{"compound": "Rh2BiRbO6", "space_group": "R-3", "method": "r²SCAN", "density [g/cm^3]": 5.65, "atomisation energy per atom [eV atom⁻¹]": 4.29}
{"compound": "LiAlC2O6", "space_group": "R-3", "method": "r²SCAN", "density [g/cm^3]": 2.95, "atomisation energy per atom [eV atom⁻¹]": 5.84}
{"compound": "Ba3PbAlF5", "space_group": "R-3m", "method": "r²SCAN", "density [g/cm^3]": 5.47, "energy relative to the most stable decomposition products [meV per atom]": 63, "atomisation energy per atom [eV atom⁻¹]": 4.86}
{"compound": "NiZnF6", "space_group": "P4_2nm", "method": "r2SCAN+rVV10", "density [g/cm^3]": 4.41, "energy relative to the most stable decomposition products [meV per atom]": 14, "atomisation energy per atom [eV atom⁻¹]": 3.56}
{"compound": "TlGeI3", "space_group": "Pnma", "method": "r2SCAN+rVV10", "density [g/cm^3]": 6.09, "energy relative to the most stable decomposition products [meV per atom]": -3, "atomisation energy per atom [eV atom⁻¹]": 2.64}
{"compound": "ZrIn2Br6", "space_group": "I4/m", "method": "r2SCAN+rVV10", "density [g/cm^3]": 4.70, "energy relative to the most stable decomposition products [meV per atom]": 5, "atomisation energy per atom [eV atom⁻¹]": 3.48}
{"compound": "θ-copper dialuminide", "method": "GGA-PBE", "density [g/cm^3]": 4.36, "energy relative to the most stable decomposition products [meV per atom]": 23, "atomisation energy per atom [eV atom⁻¹]": 3.63, "density of states at the Fermi energy [per eV per atom]": 0.35, "lab value": "density = 4.36 g/cm³ (θ)"}
{"compound": "AlGaIn2O6", "space_group": "P-6m2", "method": "r2SCAN+rVV10", "density [g/cm^3]": 6.31, "energy relative to the most stable decomposition products [meV per atom]": 18, "atomisation energy per atom [eV atom⁻¹]": 5.23}
{"compound": "AlCsTe2", "space_group": "C2/c", "method": "r2SCAN+rVV10", "density [g/cm^3]": 4.29, "energy relative to the most stable decomposition products [meV per atom]": -94, "atomisation energy per atom [eV atom⁻¹]": 3.37}
{"compound": "rubidium germanium iodide (RbGeI3)", "space_group": "P2_12_12_1", "method": "r2SCAN+rVV10", "density [g/cm^3]": 4.40, "energy relative to the most stable decomposition products [meV per atom]": 13, "atomisation energy per atom [eV atom⁻¹]": 2.73}
{"compound": "Mo2CBi2", "space_group": "P6_3/mmc", "method": "r²SCAN", "density [g/cm^3]": 10.02, "atomisation energy per atom [eV atom⁻¹]": 4.57, "density of states at the Fermi energy [per eV per atom]": 0.566}
{"compound": "NbO2Cl", "space_group": "P21/m", "method": "r2SCAN+D4", "density [g/cm^3]": 4.12, "energy relative to the most stable decomposition products [meV per atom]": 18}
{"compound": "Y5H7Se4", "space_group": "R3m", "method": "r2SCAN+rVV10", "density [g/cm^3]": 5.44, "energy relative to the most stable decomposition products [meV per atom]": 24, "atomisation energy per atom [eV atom⁻¹]": 4.49}
{"compound": "InBr2F", "space_group": "C2/m", "method": "r2SCAN+rVV10", "density [g/cm^3]": 4.33, "energy relative to the most stable decomposition products [meV per atom]": 51, "atomisation energy per atom [eV atom⁻¹]": 3.19}
{"compound": "mercury(II) orthoborate (Hg3(BO3)2)", "space_group": "R-3c", "method": "r²SCAN", "density [g/cm^3]": 7.77, "energy relative to the most stable decomposition products [meV per atom]": -21, "atomisation energy per atom [eV atom⁻¹]": 4.22}
{"compound": "spinel MgLu2S4", "method": "r²SCAN", "density [g/cm^3]": 5.09, "energy relative to the most stable decomposition products [meV per atom]": -13, "atomisation energy per atom [eV atom⁻¹]": 5.32}